crystal	case	method	remark	transition-state energy (relative to the separated reactants) [eV]	activation barrier (from the adsorbed state) [eV]
amorphous SiO2 with 4.1 OH per nm²	reaction O-[C3H9Si]* + RuCp2 → O-Ru(C5H5)* + [C3H9Si]C5H5 (RuCp2 = bis(cyclopentadienyl)ruthenium) at a full inhibitor layer of (dimethylamino)trimethylsilane (bound by SiMe3(NMe2) + H* → SiC3H9* + C2H7N; 2.8 per nm²), less one molecule per cell,, 1.45 nm² cell	r2SCAN+rVV10	not checked against measurements; a higher saddle may lie on the way; an unconfirmed saddle; one patch of a glass that a learned potential made; the slab has a lower form	3.25	3.95